Calculated properties

B19′ NiTi | LDA | D(E) averaged from about 0.2 eV below to about 0.2 eV above EF: 0.759 states/eV per atom | average vF: 1.966 10⁵ m/s
Nb2Ru3Al (space group P4/mmm), (101) surface, 11.7 Å film | r²SCAN+SOC | D(E) averaged from about 0.2 eV below to about 0.2 eV above EF: 0.527 states/eV per atom